First-principles data

Within r²SCAN, O$_{i}$ migration in Rh (#225) (path: the lowest for long-range travel) is found to have an activation energy for migration of 1.55 eV.

Migration of the F$_{O}$–V$_{O}$ pair in ferroelectric orthorhombic HfO$_2$ (path: the lowest for long-range travel along one line, charge +3) was studied in GGA-PBEsol (remark: the pair may not be bound; not checked against measurements), where its activation energy for migration equals 0.56 eV.

A zirconium self-interstitial (Zr$_{i}$) in ZrAl (#63) was studied in RPBE (remark: the same calculation in r2SCAN missed its lab check on diffusion in compounds; its lowest form is Zr on Al's site plus Al interstitial), where its energy barrier for migration in the a direction, E$_m$ equals 1.19 eV, its Q$_a$ (E$_f$ + E$_m$), stoichiometric crystal at 300 °C equals 4.50 eV, its E$_m$ (∥ a) from the lowest metastable minimum on the path equals 0.89 eV, its migration barrier along b equals 1.26 eV, its b-axis diffusion activation energy, E$_f$ + E$_m$, stoichiometric crystal at 300 °C equals 4.58 eV and its migration energy along b, referenced to the lowest-energy metastable state on the migration path equals 0.96 eV.

Within r²SCAN, the aluminum adatom on the mixed aluminum–gold-terminated (10$\bar{1}$) face of AuAl in the P21/m structure (ideal bulk cut, most stable termination, unit cell with β = 92°) (remark: this method missed its lab check on pure metals' adatoms; may depend on the cell's size; this ideal face wouldn't be stable in equilibrium) is found to have an activation energy for migration along [010] of 0.15 eV.

Within r²SCAN, Sc(ads) on the CsCl-type ScAl(100) surface (Al termination) (bulk-truncated surface, most stable termination) (remark: this method missed its lab check on pure metals' adatoms; its lowest form is Sc on Al's site plus Al adatom; uses lower magnetic states in which it wasn't relaxed) is found to have a hopping barrier of 0.78 eV, a diffusion activation energy including the defect formation energy, for the stoichiometric crystal at 300 °C of 1.49 eV and a saddle-point energy relative to the unreconstructed defect of 0.77 eV.

Mg$_{i}$ migration in CuAu-I ordered InGaAs$_2$ (an ordered alloy, path: the lowest for long-range travel within one plane, charge +2) was studied in GGA-PBEsol (remark: not checked against measurements), where its activation energy for migration equals 0.79 eV.

Within DD-PBE0, diffusion of the O vacancy along the (110) twin boundary in monoclinic ZrO2 (charge +2) (remark: not checked against measurements; no finite-size charge correction; the two grains differ in potential) is found to have a migration energy barrier in the [001] direction of 0.79 eV, a migration barrier in the plane, perpendicular to [001] of 0.92 eV and a lowest-direction migration energy relative to bulk of 0.05 eV.

Within HSE06, Mg$_{i}$ migration in beta-Si$_3$N$_4$ (path: the lowest for long-range travel along one line, charge +2) (remark: not checked against measurements) is found to have an activation energy for migration of 0.10 eV, a ΔV$_m$ (> 0 if the migration barrier rises under compression) of 0.1 Å³, a dE_m/dε for in-plane biaxial strain, (001) plane (ε > 0 in tension) of -12 meV/% and a strain derivative of the migration barrier for uniaxial stress along [100] (tensile strain positive) of -3 meV/%.

Within GGA-PBEsol, the Ir surface vacancy at the fcc Ir (331) surface (unreconstructed) (remark: the same calculation in r2SCAN missed its lab check on pure metals' adatoms) is found to have an activation energy for migration along [$\bar{1}$10] of 2.07 eV, a defect formation energy plus migration barrier in the [$\bar{1}$10] direction of 2.89 eV, an E$_{m⊥}$, migration barrier perpendicular to the [$\bar{1}$10] direction of 2.42 eV and an activation energy for diffusion perpendicular to [$\bar{1}$10] (sum of formation and migration energies) of 3.24 eV.

Ru$_{i}$ migration in TiB$_2$ (#191) was studied in HSE06 on r2SCAN geometries (remark: not checked against measurements; a hybrid on so coarse a k-mesh is unreliable in a metal), where its E$_m$ in the (001) plane equals 0.36 eV.

the Al vacancy on Al-terminated D513 Ni2Al3(10-10) (bulk-truncated surface, most stable termination) was studied in GGA-PBEsol (remark: the same calculation in r2SCAN missed its lab check on pure metals' adatoms), where its activation energy for migration along [010] equals 1.53 eV, its E$_a$ of diffusion ∥ [010], formation energy included, stoichiometric crystal at 300 °C equals 2.41 eV, its E$_{m⊥}$, migration barrier perpendicular to the [010] direction equals 2.02 eV and its effective diffusion barrier across [010], formation energy plus migration barrier, stoichiometric crystal at 300 °C equals 2.89 eV.

the Al adatom on Sc-terminated C15 Al2Sc(100) (ideal cut, lowest-energy termination) was studied in GGA-PBEsol (remark: the same calculation in r2SCAN missed its lab check on pure metals' adatoms; this ideal face wouldn't be stable in equilibrium), where its migration energy along the slower of two perpendicular surface directions equals 1.14 eV and its hopping barrier in the faster of two perpendicular in-plane directions equals 1.04 eV.

Lithium diffusing by the vacancy mechanism in NiAl (#221) (Ni-site substitutional–vacancy pair, vacancy also on the Ni site) was studied in RPBE on r2SCAN geometries (remark: not checked against measurements; an upper bound; activation energies built on it missed their lab check), where its migration barrier in all three dimensions equals 2.46 eV and its highest saddle-point energy for solute jumps, relative to the most stable solute–vacancy pair equals 1.58 eV.

Within GGA-PBEsol, Os-Al divacancy in OsAl (Pm-3m) (remark: the same calculation in r2SCAN missed its lab check on diffusion in compounds; its lowest form is 2 × Os vacancy plus Os on Al's site; a lower path may exist) is found to have an activation energy for migration of 2.74 eV, an activation enthalpy of diffusion, ΔH$_f$ + ΔH$_m$, at stoichiometry and 300 °C of 6.01 eV, an activation energy for migration, measured from the lowest-lying metastable configuration on the path of 2.36 eV and a saddle-point energy relative to the unreconstructed defect of 1.29 eV.

Copper diffusing by the vacancy mechanism in NiSi (#62) (Ni sublattice, paired with V_Ni, lattice parameters b < a < c) was studied in RPBE on r2SCAN geometries (remark: not checked against measurements; activation energies built on it missed their lab check), where its diffusion barrier along [010] equals 2.26 eV, its upper bound on the barrier to 3D long-range migration, E$_m$ equals 2.39 eV and its highest saddle-point energy for solute jumps, relative to the most stable solute–vacancy pair equals 2.26 eV.

Within HSE06 on r2SCAN geometries, Cu$_{i}$ migration in MoP (#187) (remark: not checked against measurements; a hybrid on so coarse a k-mesh is unreliable in a metal) is found to have a diffusion barrier along [001] of 2.17 eV.